We ran r²SCAN+rVV10 on the random-alloy phase of Ge₀.₇₅Fe₀.₂₅Se₂ (I4̄2d) and found that its site-averaged size of the atomic-sphere spin moment on iron is 3.15 Bohr magnetons. We ran r2SCAN on the (011) surface of La2HfSe5 (Pnma) (ending in La over Se) and found that its outward relaxation of surface La atoms relative to the slab center is -0.30 angstrom. When a vacancy on the O sublattice in Zn₃BeO₄ (Pmn2₁) (Wyckoff position 4b at (0.22, 0.68, 0.6), most favourable chemical potential limit for the defect) is calculated with r²SCAN with HSE06 band edges (remark: further charges may be stable), the defect formation energy E^f for a mid-gap Fermi level is 0.75 eV. We ran r²SCAN+rVV10 on a (0001)-oriented Ba₈Pt₃P surface (R3̄m) (terminated by 4 Ba over Pt₃P) and found that its cleavage energy Ecl is 35.7 meV/Å² and its azimuthally averaged tensile surface stress is 0.0 N/m. We ran r²SCAN+rVV10 on a (101̄0)-oriented trigonal Cs₃Bi₂Br₉ surface (terminated by 2 Br over CsBiBr, 2 Br and CsBiBr, from the bulk band edges) and found that its ionisation energy is 6.3 eV. When YScO₃ (P6₃/mmc) is calculated with r2SCAN, the E_form is -3.8 eV/atom. When Sb replacing Te in BaV₂TeO₈ (P2₁/c) (under the most favorable growth conditions for the defect) is calculated with r²SCAN with HSE06 band edges (remark: further charges may be stable), the formation energy (charge +1, Fermi level at VBM) is -1.27 eV. We ran HSE06 on interstitial F in m-ZrO₂ (remark: F_i(+1) can rearrange into a lower defect; F_i can rearrange into a lower defect) and found that its net spin magnetic moment ms at defect charge +1 is 2 Bohr magnetons. When a vacancy on the Y sublattice in Y₃ONS₂ (C2/m) (lattice site 4i, frac. coords [0.2, 0, 0.67]) is calculated with r²SCAN with HSE06 band edges, the number of unpaired electrons per defect of charge -3 is 0.00. When a (103)-oriented La₂Sc₂Sn₂O surface (I4/mmm) (terminated by a half-occupied layer of ScO over Sn) is calculated with r2SCAN, the azimuthally averaged tensile surface stress is 0.6 N/m. When Be vacancy in Cd3BeTe4 (P-43m) (in the growth that favours it most) is calculated with r²SCAN+rVV10 with HSE06 band edges (remark: further charges may be stable), the formation energy (charge +4, Fermi level at VBM) is 2.49 eV, the formation energy (charge +3, Fermi level at VBM) is 1.86 eV, the formation energy (charge +2, Fermi level at VBM) is 1.65 eV, the formation energy (charge +1, Fermi level at VBM) is 2.06 eV, the formation energy (charge 0, Fermi level at VBM) is 1.87 eV and the formation energy (charge -1, Fermi level at VBM) is 1.92 eV. We ran r²SCAN with HSE06 band edges on TiO2-II (Pbcn) (remark: only lower bounds) and found that its p-type pinning energy E_pin(p) − E_VBM is 1.59 eV and its n-type doping limit below the CBM is -0.16 eV. We ran r2SCAN on 1T-LiVS₂ and found that its E_form is -1.4 eV/atom. We ran r²SCAN with HSE06 band edges on Al replacing Zr in K₂ZrGe₂O₇ (C2/c) and found that its zero-phonon line energy E_ZPL for capture of an electron by the defect with charge 0 is 3.84 eV, its relaxation energy for electron capture in charge state 0 is 1.44 eV, its average phonon energy for electron capture in charge state 0 is 57 meV, its lower-bound estimate of the Huang–Rhys parameter S for electron trapping in charge state 0 is 25.4, its classical energy barrier to non-radiative electron capture by the defect in charge state 0 is 1.00 eV and its vertical emission energy for radiative electron capture by the 0 state is 2.40 eV. We ran r2SCAN on the (100) surface plane of VO₂(B) (terminated by O over V and 2 O) and found that its workfunction is 5.2 eV. In experiments on VO2 (P21/c), the work function is 4.81 eV. We ran r2SCAN on a neutral vacancy on the P sublattice in ScFe₄P₂ (P4₂/mnm) (P-rich chemical potentials) and found that its defect formation energy is 3.3 eV. When the (100) surface of V2CuAl (P21/m) (ending in VCu over VAl and, on the other side, ending in VAl over VCu) is calculated with r2SCAN, the average surface energy of the two slab faces is 2.20 J/m² and the mean tensile surface stress τ (in-plane average) is 1.7 N/m. When rhombohedral Cr2Se3 (R-3) is calculated with r2SCAN, the E_form is -0.8 eV/atom. Experimentally, Cr2Se3 (γ) has a formation enthalpy of -246.7 kJ/mol (298 K). When the (110) surface of CuGaTeSe (I212121) (ending in CuGaSe2 over CuGaTe2, from the bulk band edges) is calculated with r²SCAN+rVV10, the electron affinity (EA) is 4.4 eV. When C₈H₈Cu₃I₃N₆S (P1̄) is calculated with r²SCAN+rVV10, the monolayer electron affinity χ is 1.94 eV, the layer thickness between outermost atomic planes is 13.62 angstrom, the centre-to-centre layer separation in the crystal is 10.79 angstrom and the minimum interlayer atom–atom distance is 2.35 angstrom. We ran r2SCAN on a dilute Si solute in PrRhIn5 (P4/mmm) (remark: it replaces In) and found that its heat of solution ΔH_sol at the solubility limit is 0.71 eV and its volume change ΔV is -7.2 Å³ per solute atom. We ran r²SCAN+rVV10 with HSE06 band edges on F replacing I in ReI₃ (P2₁/m) (2e site (0.46, 0.25, 0.56), in equilibrium with the decomposition products of the host) and found that its formation energy (charge 0, Fermi level at VBM) is 0.32 eV. We ran DD-RSH-CAM on interstitial Si in Mg2SiO4 (Cmc21) (remark: further charges may be stable) and found that its trap level Et − Ev (+2/+4) is 4.03 eV, its trap depth Ec − Et (+2/+4) is 4.67 eV, its trap level Et − Ev (0/+2) is 6.17 eV and its trap depth Ec − Et (0/+2) is 2.54 eV. When a (010)-oriented double perovskite NaLa₂OsO₆ surface (terminated by O over O, from the bulk band edges) is calculated with r2SCAN, the electron affinity (EA) is 3.3 eV.